Simulation summary

Q: What does RPBE give for NaAgSn (space group P63/mmc) (on the lattice of NaCuSn)?
A: The calculated bandgap energy is 0.00 eV.

Task: estimate the r²SCAN result for tetragonal Al2LuYO6 (space group I-42m) (on the lattice of LaLuAl2O6).
Answer: me* 0.71 mₑ

Q: What does WC give for trigonal NbTiBa2S6 (space group P-3m1) (remark: doubtful: it includes the strain energy of another functional's geometry)?
A: The formation energy from the elements is -1.67 eV/atom.

Q: What does GLLB-SC give for cubic perovskite CsCdF3 (space group Pm-3m) (+3.6% uniaxial strain along [001]) (remark: doubtful)?
A: The hole conductivity effective mass (directional harmonic mean) is 1.135 mₑ.

Q: What does GGA-PBE give for Mn3Ir2Al3 (space group P-6m2) (-1% uniaxial strain along [0001])?
A: The D(E) averaged from about 0.2 eV below to about 0.2 eV above EF is 0.577 states/eV per atom, the near-EF spin polarization is -28.22 %, the max. atomic spin moment ms is 3.250 μB, the total energy per atom referenced to zero strain is 1.020 meV per atom and the stress along the uniaxial loading direction (positive for tension) is -2.681 GPa.

Q: What does rev-vdW-DF2 give for tetragonal ZnSnO2 (space group P4/nmm)?
A: The unit cell dimension a is 3.942 Å, the cell length c is 8.797 Å, the ρ is 5.250 g/cc and the mean nearest-neighbour distance is 2.141 Å.

Q: What does GGA-PBEsol give for rhombohedral Al7P3As2Sb2 (space group R3m) (-1.5% biaxial strain in the (0001) plane)?
A: The average volume per atom is 23.0 Å^3/atom.

Task: estimate the r²SCAN result for trigonal In2ScBN4 (space group P3m1).
Answer: average volume per atom 13.1 Å^3/atom

Task: estimate the DFT-LDA result for V2S5 (space group I4/mmm).
Answer: average volume per atom 27.7 Å^3/atom

Q: What does GGA-PBE give for tetragonal ScAgSe2 (space group I4_1/amd)?
A: The average volume per atom is 22.7 Å^3/atom.

Q: What does GGA-PBEsol give for rhombohedral K2SBr3I3 (space group R3m)?
A: The calculated minimum direct band gap is 0.890 eV.

Task: estimate the vdW-DF-cx result for V2MnNi (space group P4/mmm).
Answer: D(E) averaged from about 0.2 eV below to about 0.2 eV above EF 1.288 states/eV per atom and Fermi velocity averaged over the Fermi surface 2.335 10⁵ m/s